Calculations on V3Mo3P2 (I222) with r2SCAN, from the Fermi surface yield a mean plasma frequency of 1.85 eV. Calculations on BIBO (bismuth triborate) with HSE06 yield a theoretical least direct gap of 5.85 eV. Calculations on Y2Cu2Cd (Cmmm, #65) with r²SCAN yield a volume of 21 Å³ per atom. With a calculation of effective masses (r2SCAN on HSE06's structure, without spin-orbit coupling), we obtain for Cs2HgPdCl6 (I4/mmm, #139) a greater of the two carriers' density-of-states masses in r2SCAN of 4.01 mₑ. Calculations on RbClF2 (I4/mcm) with G0W0 with spin-orbit coupling yield a theoretical band gap of 7.3 eV. With r²SCAN, we obtain for epsilon-tricopper antimonide a volume of 15 Å³ per atom. Calculations on Ra2ZnN2 (I4/mmm, #139) with HSE06 yield an assured density-of-states mass of the electrons in HSE06 of 0.27 mₑ, a complexity factor of the holes in HSE06 of 3.3, a density-of-states mass of the holes in HSE06 of 1.78 mₑ, a hole mass in HSE06, in the lightest direction of 0.56 mₑ, a hole mass in HSE06, in the heaviest direction of 7.94 mₑ and a least vertical distance from the holes' band to the next, near its edge, in HSE06 of 0.37 eV. In the lab, LiF (rocksalt, Fm-3m) shows an electronic permittivity of 1.92 (long-wavelength electronic). Calculations on wurtzite lithium fluoride with r²SCAN yield an electronic permittivity of 1.83, a lowest optical vibration at Γ of 152 cm⁻¹ and a highest vibration at Γ, with the longitudinal shift of 691 cm⁻¹. Calculations on CaBiO2Br (I4mm) with r²SCAN yield a volume of 20 Å³ per atom. Calculations on LaSI (Pmmn) with r2SCAN, of the electrons alone, at long wavelengths yield a birefringence of 0.197 and a refractive index of 2.059. With GGA-PBE, we obtain for Sr2Rh3As (R-3m, #166) a net magnetic moment of 0.0 μB per atom. With r2SCAN+D4, we obtain for Si4OCl4 (P2/m, #10) a net magnetic moment of 0.0 μB per atom. Calculations on Sr2Ag2Te (P-3m1) with r2SCAN+rVV10 yield a density of 5.64 g/cm³, an energy above competing phases of 34 meV/atom, a cohesive energy of 3.49 eV/atom and a states at Fermi level of 0.25 per eV per atom. With r²SCAN, we obtain for HfCu2P2 (P-3m1, #164) a shear modulus of 71.8 GPa and a Young's modulus of 184 GPa. Calculations on Mg2RhPt (Fm-3m, #225) with r²SCAN yield a phonon-limited resistivity at 300 K along the best direction in r2SCAN of 3.65 μΩ cm, a ratio of the highest to the lowest resistivity by direction in r2SCAN of 1, a phonon-limited resistivity at 77 K by Ziman's formula in r2SCAN of 0.63 μΩ cm, a rise of the phonon-limited resistivity with temperature at 300 K in r2SCAN of 0.361 % per K, a Drude lifetime of the electrons at 300 K in r2SCAN of 33.5 fs and a plasma energy in r2SCAN of 6.33 eV. With r²SCAN, we obtain for BeB2P3 (Imm2, #44) a formation energy of -0.3 eV per atom. With r²SCAN, we obtain for Pa2Co (I4/mcm, #140) a formation energy of -0.1 eV per atom. Calculations on Ru2Rh (Cmcm) with GGA-PBE yield a volume of 14 Å³ per atom. With phonons alone in PBEsol, at 300 K, we obtain for SrSnP (P4/nmm) a mean free path of electrons at 300 K of 7.6 nm. Calculations on the (0001) surface of SrLa4Ti4O15 (P-3c1) with r²SCAN yield a surface energy of 0.9 J/m². Calculations on orthorhombic potassium thiocyanate with a symmetry test for piezoelectricity yield a largest harvesting figure e31,f²/ε of 0.0 GPa, a hydrostatic piezoelectric coefficient of 0.0 pC/N, a largest piezoelectric shear coefficient of 0.0 pC/N and a largest coupling of a shear thickness vibration of 0.0 %. With r²SCAN, we obtain for Li2Tm3PS4 (P3m1, #156) a density of 5.40 g/cm³ and an energy above competing phases of 23 meV/atom. With r²SCAN, we obtain for Ti2PoO6 (P-31m) (remark: with a line 87% as strong at 244 cm⁻¹) a strongest infrared line of 85 cm⁻¹. With HSE06, we obtain for KGeAs (P3m1, #156) a theoretical least direct gap of 0.80 eV.